Computed values

According to r2SCAN+rVV10, wurtzite-type GaN(11−20) covered by Bi(0001) has an equilibrium interfacial distance d0 of 2.40 Å.
According to r2SCAN+rVV10, wurtzite-type ZnO(10−10) covered by Rh(001) has an equilibrium interfacial distance d0 of 1.98 Å.
At the r2SCAN+rVV10 level, CuAu(101) on SiC(11−20) (4H structure) shows an equilibrium interfacial distance d0 of 2.05 Å.
According to r2SCAN+rVV10, TiN(001) on MoO2(010) (tugarinovite structure) has an equilibrium interfacial distance d0 of 1.99 Å.